First-principles data

## iridium monosilicide (space group Pnma), 0.2 at.% Si-rich
r2SCAN + transition-state theory with r2SCAN vibrations results
remark: this method missed its lab check on diffusion in compounds; the perfect crystal would probably distort at 0 K; a lower path may exist; the crystal distorts easily, so it may depend on the cell; may not be converged with the cell's size
E_a of the net-transport (non-tracer) diffusivity of Ir along a at 300 °C: 3.16 eV
log10 of the mass-transport (non-tracer) diffusion coefficient of Ir along the a axis in cm²/s at 100 °C: -46.1
log10 of the mass-transport (non-tracer) diffusion coefficient of Ir along the a axis in cm²/s at 300 °C: -31.2
log10 of the mass-transport (non-tracer) diffusion coefficient of Ir along the a axis in cm²/s at 400 °C: -27.0
pre-exponential term D_0 of Ir diffusion along [100] (net transport, not tracer): 0.0004 cm²/s
activation volume of the non-tracer, net-transport diffusivity of Ir in the [100] direction: 0.74 atomic volumes